First-principles data

gas-phase ion-pair formation e⁻ + TaCl2(NMe2) → TaCl(NMe2)⁺ + Cl⁻ + e⁻ by ωB97M-V//ωB97X-D3(BJ) (remark: not checked against measurements; a ground state's spin is unsure; spin-contaminated) => thermodynamic threshold (T = 0 K) 7.97 eV
gas-phase ion-pair formation e⁻ + GaMe2(NH2) → GaMe(NH2)⁺ + CH3⁻ + e⁻ by CCSD(T)//ωB97X-D3(BJ) (remark: not checked against measurements) => thermodynamic threshold (T = 0 K) 9.57 eV
gas-phase ion-pair formation e⁻ + Mn(MeCp)(CO) → Mn(CO)⁺ + MeCp⁻ + e⁻ by ωB97M-V//ωB97X-D3(BJ) (remark: not checked against measurements) => thermodynamic threshold (T = 0 K) 8.26 eV
ionizing electron collision that splits a free CrH molecule to give H + Cr⁺ + 2e by B2GP-PLYP-D3(BJ)//ωB97X-D3(BJ) (remark: not checked against measurements) => thermodynamic threshold (T = 0 K) 8.89 eV
the gas-phase dissociative electron attachment e⁻ + SiMe3F → SiMe2F⁻ + CH3 by ωB97M-V//ωB97X-D3(BJ) (remark: not checked against measurements) => thermodynamic threshold (T = 0 K) 2.90 eV
the gas-phase ion-pair formation e⁻ + MoI5 → MoI4⁺ + I⁻ + e⁻ by B2GP-PLYP-D3(BJ)//ωB97X-D3(BJ) (remark: not checked against measurements) => thermodynamic threshold (T = 0 K) 5.70 eV
gas-phase dipolar dissociation e⁻ + NiH → Ni⁺ + H⁻ + e⁻ by PBE0-D3(BJ)//ωB97X-D3(BJ) (remark: not checked against measurements; the double hybrid and the other functionals disagree) => thermodynamic threshold (T = 0 K) 9.92 eV
dissociation of an isolated SbF$_3$ molecule into SbF$_2$ and F⁻ upon capture of a free electron by ωB97M-V//ωB97X-D3(BJ) (remark: not checked against measurements) => thermodynamic threshold (T = 0 K) 1.60 eV
gas-phase electron–SeO$_2$Br collision process yielding the SeOBr⁺ fragment ion, a neutral O atom and 2 free electrons by r2SCAN-D4//ωB97X-D3(BJ) (remark: not checked against measurements) => thermodynamic threshold (T = 0 K) 12.06 eV
gas-phase dissociative electron attachment e⁻ + GaH(OiPr) → GaH⁻ + OiPr by r2SCAN-D4//ωB97X-D3(BJ) (remark: not checked against measurements) => thermodynamic threshold (T = 0 K) 2.19 eV
gas-phase dissociative ionization e⁻ + dmae → CH2NMe2⁺ + HCHO + 2 e⁻, parent molecule: 2-dimethylaminoethoxyl radical by ωB97M-V//ωB97X-D3(BJ) (remark: not checked against measurements) => thermodynamic threshold (T = 0 K) 5.69 eV
gas-phase dissociative electron attachment e⁻ + PH(iPr) → PH⁻ + iPr by ωB97M-V//ωB97X-D3(BJ) (remark: not checked against measurements) => thermodynamic threshold (T = 0 K) 1.66 eV
Al(OH)$_2$⁺ + OH + 2e⁻ channel in electron ionization of gas-phase Al(OH)$_3$ by r2SCAN-D4//ωB97X-D3(BJ) (remark: not checked against measurements; a structure keeps a stray imaginary mode) => thermodynamic threshold (T = 0 K) 12.70 eV
gas-phase DEA reaction OsOF$_2$ + e⁻ → OsF$_2$⁻ + O by r2SCAN-D4//ωB97X-D3(BJ) (remark: not checked against measurements) => thermodynamic threshold (T = 0 K) 3.51 eV
electron-impact ion-pair formation from gas-phase Hf(NH$_2$)$_3$ yielding Hf(NH$_2$)$_2$⁺ and NH$_2$⁻ by r2SCAN-D4//ωB97X-D3(BJ) (remark: not checked against measurements) => thermodynamic threshold (T = 0 K) 10.01 eV
gas-phase dissociative ionization e⁻ + InH2(OEt) → InH2⁺ + OEt + 2 e⁻ by PBE0-D3(BJ)//ωB97X-D3(BJ) (remark: not checked against measurements; a structure keeps a stray imaginary mode) => thermodynamic threshold (T = 0 K) 9.82 eV
dissociation of an isolated YO(OH) molecule into Y(OH) and O⁻ upon capture of a free electron by r2SCAN-D4//ωB97X-D3(BJ) (remark: not checked against measurements) => thermodynamic threshold (T = 0 K) 5.15 eV
reaction GaHBr(g) + e⁻ → GaH⁺(g) + Br⁻(g) + e⁻ by PBE0-D3(BJ)//ωB97X-D3(BJ) (remark: not checked against measurements) => thermodynamic threshold (T = 0 K) 7.58 eV
gas-phase dissociative electron attachment e⁻ + Si(OH)(OMe)3 → Si(OH)(OMe)2⁻ + OCH3 by r2SCAN-D4//ωB97X-D3(BJ) (remark: not checked against measurements) => thermodynamic threshold (T = 0 K) 3.76 eV
the gas-phase dissociative ionization e⁻ + CF3CH2CF3 → CF3CHCF3⁺ (rearranged) + H + 2 e⁻, parent molecule: 1,1,1,3,3,3-hexafluoropropane by CCSD(T)//ωB97X-D3(BJ) => thermodynamic threshold (T = 0 K) 13.91 eV
gas-phase dissociative ionization e⁻ + PH(OMe) → PH⁺ + OCH3 + 2 e⁻ by ωB97M-V//ωB97X-D3(BJ) (remark: not checked against measurements) => thermodynamic threshold (T = 0 K) 13.33 eV
gas-phase dissociative ionization e⁻ + Ta(NtBu)(NEt2)3 → Ta(NEt2)3 + NtBu⁺ (rearranged) + 2 e⁻ by PBE0-D3(BJ)//ωB97X-D3(BJ) (remark: not checked against measurements) => thermodynamic threshold (T = 0 K) 12.14 eV
the gas-phase dissociative ionization e⁻ + PbOF2 → PbF2⁺ + O + 2 e⁻ by B2GP-PLYP-D3(BJ)//ωB97X-D3(BJ) (remark: not checked against measurements) => thermodynamic threshold (T = 0 K) 11.96 eV
dissociation of an isolated ScCl$_3$ molecule into ScCl$_2$ and Cl⁻ upon capture of a free electron by r2SCAN-D4//ωB97X-D3(BJ) (remark: not checked against measurements) => thermodynamic threshold (T = 0 K) 1.71 eV
gas-phase DEA reaction C$_5$F$_{12}$ + e⁻ → CF$_3$CF$_2$CF$_2$CF$_2$CF$_2$⁻ + F, parent molecule: perfluoropentane by B2GP-PLYP-D3(BJ)//ωB97X-D3(BJ) (remark: not checked against measurements) => thermodynamic threshold (T = 0 K) 3.14 eV
gas-phase ion-pair formation e⁻ + Si(NMe2)(OMe)3 → Si(OMe)3⁺ + NMe2⁻ + e⁻ by r2SCAN-D4//ωB97X-D3(BJ) (remark: not checked against measurements) => thermodynamic threshold (T = 0 K) 9.81 eV
gas-phase DEA channel ZrCl$_4$(thf) + e⁻ → Cl⁻ + ZrCl$_3$(thf), thf: tetrahydrofuran by ωB97M-V//ωB97X-D3(BJ) (remark: not checked against measurements) => thermodynamic threshold (T = 0 K) 1.13 eV
gas-phase ion-pair formation e⁻ + Ga(tBu) → Ga⁺ + tBu⁻ + e⁻ by r2SCAN-D4//ωB97X-D3(BJ) (remark: not checked against measurements) => thermodynamic threshold (T = 0 K) 8.31 eV
gas-phase PF3⁺ formation via e⁻ + RhCl(PF3)2 → RhCl(PF3) + PF3⁺ + 2e⁻ by ωB97M-V//ωB97X-D3(BJ) (remark: not checked against measurements; a ground state's spin is unsure) => thermodynamic threshold (T = 0 K) 13.23 eV
gas-phase dissociative ionization e⁻ + dmap → CH2NMe2 + MeCHO⁺ + 2 e⁻, parent molecule: 1-dimethylamino-2-propoxyl radical by B2GP-PLYP-D3(BJ)//ωB97X-D3(BJ) (remark: not checked against measurements) => thermodynamic threshold (T = 0 K) 9.98 eV
gas-phase DEA reaction FeI(CO)$_3$ + e⁻ → Fe(CO)$_3$⁻ + I by B2GP-PLYP-D3(BJ)//ωB97X-D3(BJ) (remark: not checked against measurements; a ground state's spin is unsure; spin-contaminated) => thermodynamic threshold (T = 0 K) 1.13 eV
gas-phase ion-pair formation e⁻ + SiH(NEt2)2 → SiH(NEt2)⁻ + NEt2⁺ (rearranged) + e⁻ by r2SCAN-D4//ωB97X-D3(BJ) (remark: not checked against measurements) => thermodynamic threshold (T = 0 K) 7.17 eV